PBEsol predicts that a (001) slab of Cs2PdH2 (cesium palladium hydride) (Pnnm) (d_slab = 13.6 Å) has a surface energy of 0.19 J/m².
BEEF-vdW predicts that intermetallic Au5Ag2Cu (100) (I4/mmm) (d_slab = 10.0 Å) (remark: doubtful: it includes the strain energy of another functional's geometry) has a surface energy of 0.88 J/m².
r²SCAN predicts that a (100) slab of UCu2Ge2 (uranium copper germanide) (I4/mmm) (d_slab = 6.0 Å) has a surface energy of 1.58 J/m².
r²SCAN gives the (010) surface of PdNi3 (C2/m) (6.4 Å film) a surface energy of 2.13 J/m².
PET-OMAD-S (machine-learned potential) gives the (100) surface of Ba2Sr3Pd (Immm) (6.6 Å film) a surface energy of 0.39 J/m².
PBEsol predicts that the (001) surface of ErTiGe (P4/nmm) (7.6 Å film) has a surface energy of 0.69 J/m².
PBEsol predicts that intermetallic Ca3Mg4 (101) (I4/mmm) (d_slab = 11.1 Å) has a surface energy of 0.73 J/m².
PBEsol predicts that Be2SnSiP4 (100) (I-4) (d_slab = 5.2 Å) has a surface energy of 0.97 J/m².
r²SCAN predicts that Hf3Ti3Ge2Si (10-10) (P-62m) (d_slab = 12.1 Å) has a surface energy of 2.35 J/m².
PET-OMat-S (machine-learned potential) predicts that intermetallic HfTiPdCu (110) (P4mm) (d_slab = 6.8 Å) has a surface energy of 1.66 J/m².
r²SCAN predicts that a (10-10) slab of VGaO3 (vanadium gallium oxide) (P63/mmc) (d_slab = 8.2 Å) (remark: doubtful) has a surface energy of 1.28 J/m².
r²SCAN gives intermetallic LaY5Al4 (101) (P4/mmm) (d_slab = 10.5 Å) a surface energy of 1.26 J/m².
HSE06 predicts that intermetallic Sr2ZnGa2 (010) (C2/m) (d_slab = 9.4 Å) (remark: doubtful: it includes the strain energy of another functional's geometry) has a surface energy of 0.73 J/m².
HSE06 gives the (110) surface of Ba4GeBr4 (C2/m) (13.5 Å film) a surface energy of 0.41 J/m².
r2SCAN+SOC predicts that a (001) slab of AuAlS2 (gold aluminum sulfide) (C2/c) (d_slab = 14.6 Å) has a surface energy of 0.37 J/m².
PBEsol gives the (100) surface of BaSrCa2Sb2O (I4mm) (4.8 Å film) a surface energy of 0.73 J/m².
vdW-DF-C09 predicts that In2GaP2Sb (010) (Imm2) (d_slab = 6.3 Å) (remark: doubtful: it includes the strain energy of another functional's geometry) has a surface energy of 0.85 J/m².
PET-OMAD-S (machine-learned potential) gives the (010) surface of AgCuAu2Sn2 (Cmme) (6.6 Å film) a surface energy of 0.66 J/m².
HSE06 gives intermetallic ZrTiPd (101) (P4/mmm) (d_slab = 12.2 Å) (remark: doubtful: it includes the strain energy of another functional's geometry) a surface energy of 2.04 J/m².
MACE-MPA-0 (machine-learned potential) gives the (010) surface of TaMo (C2/m) (6.8 Å film) a surface energy of 2.79 J/m².
TM predicts that Rb2GeBr2I2 (100) (I4/mmm) (d_slab = 13.6 Å) (remark: doubtful: it includes the strain energy of another functional's geometry) has a surface energy of 0.20 J/m².
rev-vdW-DF2 predicts that the (11-20) surface of Pt2Ga2Al (P-3m1) (12.7 Å film) (remark: doubtful: it includes the strain energy of another functional's geometry) has a surface energy of 1.28 J/m².
MACE-MPA-0 (machine-learned potential) predicts that Nb4B2SnAs (11-20) (P-6m2) (d_slab = 5.0 Å) has a surface energy of 2.21 J/m².
r²SCAN predicts that intermetallic CoZnSn (100) (Ama2) (d_slab = 10.3 Å) has a surface energy of 1.20 J/m².